Simulation summary

Q: What does optB88-vdW on rev-vdW-DF2 geometries give for an ordered monolayer of the alcohol C18H38O (R-OH → RO* + H*, R = octadecyl, H* on a surface anion) on bare (001) surface of the monoclinic polymorph of ZrO$_{2}$ (remark: this kind of calculation missed its lab check)?
A: The packing density with the lower energy per molecule (2.48 vs. 3.73) is 3.73 molecules/nm².

Q: What does BEEF-vdW on rev-vdW-DF2 geometries give for an ordered monolayer of the phosphonic acid C7H9O3P (R-PO(OH)2 → RPO3H* + H*, R = benzyl, H* on a surface anion) on bare anatase TiO$_{2}$(101) slab (remark: this kind of calculation missed its lab check; at one density or more, protons moved, so the layer isn't quite the equation's product)?
A: The energetically most favorable coverage on a per-molecule basis (out of 2.58, 3.45 and 5.17) is 3.45 molecules/nm².

Task: estimate the r2SCAN+rVV10 on rev-vdW-DF2 geometries result for an ordered monolayer of the sulfonic acid C18H38O3S (R-SO3H → RSO3* + H*, R = octadecyl, H* on a surface anion) on alpha-phase Al$_{2}$O$_{3}$ with a clean exposed (1-102) plane (remark: this kind of calculation missed its lab check).
Answer: packing density with the lower energy per molecule (2.74 vs. 4.11) 4.11 molecules/nm²

Q: What does rev-vdW-DF2 give for an ordered monolayer of the alkene C20H40 (Si-H* + R-CH=CH2 → Si-CH2CH2R*, R = octadecyl) on Si(110), with one H on each top Si atom (remark: this kind of calculation missed its lab check)?
A: The packing density with the lower energy per molecule (3.19 vs. 4.79) is 3.19 molecules/nm².

Q: What does r2SCAN+rVV10 on rev-vdW-DF2 geometries give for an ordered monolayer of the amine C8H19N (R-NH2 → RNH2*, R = octyl) on bare β-Mo2N(001) (remark: this kind of calculation missed its lab check; r2SCAN+rVV10's magnetism here may be an artefact)?
A: The packing density with the lower energy per molecule (3.69 vs. 5.54) is 3.69 molecules/nm².

Q: What does r2SCAN+rVV10 on rev-vdW-DF2 geometries give for an ordered monolayer of the sulfonic acid C8H18O3S (R-SO3H → RSO3* + H*, R = octyl, H* on a surface anion) on bare hexagonal La2O3(0001) (remark: this kind of calculation missed its lab check; at one density or more, includes a rearrangement of the surface)?
A: The energetically most favorable coverage on a per-molecule basis (out of 2.99, 3.74 and 4.99) is 2.99 molecules/nm².

Task: estimate the r2SCAN+rVV10 on rev-vdW-DF2 geometries result for an ordered monolayer of the phosphonic acid C8H19O3P (R-PO(OH)2 → RPO3* + H2, R = octyl) on bare Ni(111) (remark: this kind of calculation missed its lab check).
Answer: energetically most favorable coverage on a per-molecule basis (out of 3.21, 3.85 and 4.81) 4.81 molecules/nm²

Task: estimate the rev-vdW-DF2 result for an ordered monolayer of the alkyne C20H38 (R-C≡CH → RCC* + ½ H2, R = octadecyl) on bare (110) surface of NiAl (remark: this kind of calculation missed its lab check).
Answer: packing density with the lower energy per molecule (3.46 vs. 4.33) 4.33 molecules/nm²

Q: What does BEEF-vdW on rev-vdW-DF2 geometries give for an ordered monolayer of the thiol C11H22S (R-SH → RS* + H*, R = undec-10-enyl, H* on a surface anion) on bare GaN(10-10) (remark: this kind of calculation missed its lab check)?
A: The energetically most favorable coverage on a per-molecule basis (out of 2.43, 3.04 and 4.06) is 2.43 molecules/nm².

Q: What does BEEF-vdW on rev-vdW-DF2 geometries give for an ordered monolayer of the sulfonic acid C8H18O3S (R-SO3H → RSO3* + H*, R = octyl, H* on a surface anion) on bare rutile SnO2(110) (remark: this kind of calculation missed its lab check; sensitive to the slab's thickness; at one density or more, not every molecule is bonded to the surface)?
A: The energetically most favorable coverage on a per-molecule basis (out of 2.33, 3.11 and 4.66) is 2.33 molecules/nm².

Q: What does rev-vdW-DF2 give for an ordered monolayer of the thiol C6H5F9S (R-SH → RS* + ½ H2, R = 1H,1H,2H,2H-perfluorohexyl) on bare Cu(100) (remark: this kind of calculation missed its lab check; without the metal adatoms that real thiolates bind)?
A: The energetically most favorable coverage on a per-molecule basis (out of 2.25, 2.63 and 3.16) is 2.25 molecules/nm².

Task: estimate the BEEF-vdW on rev-vdW-DF2 geometries result for an ordered monolayer of the phosphonic acid C6H7O3P (R-PO(OH)2 → RPO3H* + ½ H2, R = phenyl) on bare CoSi2(111), ending in a Si-Co-Si trilayer (remark: this kind of calculation missed its lab check; at one density or more, a proton has passed between the heads, so the equation gives their average form; at one density or more, includes a rearrangement of the surface).
Answer: packing density with the lower energy per molecule (3.28 vs. 4.1) 4.10 molecules/nm²

Task: estimate the rev-vdW-DF2 result for an ordered monolayer of C6H6O (R-OH → RO* + ½ H2, R = phenyl) on clean platinum (111) surface (remark: this kind of calculation missed its lab check).
Answer: energetically most favorable coverage on a per-molecule basis (out of 3.75, 4.28 and 5) 3.75 molecules/nm²

Q: What does rev-vdW-DF2 give for an ordered monolayer of the thiol C18H38S (R-SH → RS* + ½ H2, R = octadecyl) on bare W(110) (remark: this kind of calculation missed its lab check)?
A: The energetically most favorable coverage on a per-molecule basis (out of 3.54, 4.04 and 4.72) is 3.54 molecules/nm².

Task: estimate the optB88-vdW on rev-vdW-DF2 geometries result for an ordered monolayer of the thiol C11H24OS (R-SH → RS* + ½ H2, R = 11-hydroxyundecyl) on bare Rh(111) (remark: this kind of calculation missed its lab check).
Answer: energetically most favorable coverage on a per-molecule basis (out of 4.02, 4.6 and 5.36) 4.02 molecules/nm²

Task: estimate the BEEF-vdW on rev-vdW-DF2 geometries result for an ordered monolayer of the amine C18H39N (R-NH2 → RNH2*, R = octadecyl) on bare tetragonal SrTiO3(001), TiO2-ended (remark: this kind of calculation missed its lab check).
Answer: packing density with the lower energy per molecule (3.3 vs. 4.95) 3.30 molecules/nm²